BaZn2O3 (space group Immm) by MS0 => volume 13.4 Å³/atom
layered LiCoO2 (space group R-3m), +3.6% uniaxial strain along [1-100] by PBEsol+U => energy relative to the unstrained cell 10.07 meV/atom, uniaxial stress, positive in tension 11.78 GPa
TiTaAlC (space group P63mc) by r2SCAN+SOC => density of states within about 0.2 eV of the Fermi level 0.335 states/eV per atom
trigonal Al8CuRuW2 (space group P312) by PBEsol => elastic constant C33 256.2 GPa, elastic constant C44 79.34 GPa, Poisson's ratio (Hill average) 0.382
Cd3HgSe4 (space group R3m) by mBEEF => volume 29.4 Å³/atom
tetragonal RuNbSi (space group I4mm) by PET-OMat-S (machine-learned potential) => energy of formation -0.51 eV/atom
rhombohedral ordered Cd0.8Hg0.2S0.6Te0.4 (space group R3m) by PBEsol => volume 28.4 Å³/atom
tetragonal Zn4AgLiAu6 (space group I4/mmm) by PBEsol => energy of formation -0.25 eV/atom
monoclinic disodium diselenide (space group C2/m) by HSE06 => calculated smallest direct gap 1.763 eV
monoclinic SnCdAu2S3Se (space group Cm) by r2SCAN+D3(BJ) (remark: doubtful: it includes the strain energy of another functional's geometry) => energy of formation -0.31 eV/atom
orthorhombic ordered Ga0.75Al0.25Sb0.5As0.5 (space group Pmm2) by PET-MAD-S 1.6 (machine-learned potential) => volume 25.8 Å³/atom
LaRh2Si2N (space group I4/mmm) by HSE06 => volume 15.7 Å³/atom
In4AsSb3 (space group P3m1) by vdW-DF => energy of formation -0.15 eV/atom
YTiN2 (space group R-3m) by PET-OMat-S (machine-learned potential) (remark: without LO-TO splitting) => top optical phonon 560 cm-1
baddeleyite-type titania, sheared by +1.5% between the [100] and [010] axes by DD-r2SCANH => calculated band gap 3.98 eV; vs measured: unstrained TiO2 (phase not stated): band gap 3.0 eV (bulk)
orthorhombic PdNiV4 (space group Cmmm), +3% biaxial strain parallel to (001) by PBEsol => calculated band gap 0.00 eV